First-principles data

PBE0 predicts that chalcopyrite MnGeAs2 has a spin moment per Mn atom of 4.32 μB.
r2SCAN+D3 predicts that 1T-TiSe2 [#164] (remark: without LO-TO splitting) has a highest-frequency Γ mode without LO–TO splitting of 305 1/cm.